First-principles data

| Crystal | Method | Remark | Activation enthalpy at 298 K (one step) [kJ/mol] |
|---|---|---|---|
| gas-phase reaction BiH2Me → BiH + CH4 | ωB97M(2)//PBE0-D3(BJ) | not checked against measurements; the products need a change of spin | 151.8 |